Simulation summary

Formula, Method, Surface energy [J/m²], Clearing potential [eV], Distance to a phase boundary [eV], Segregation energy [eV]
"Sn impurity in strained Si(001) under Sb (ε = +4%, Δμ_Sb = −0.8 eV)", r2SCAN, 1.07, -1.15, 0.27, -0.260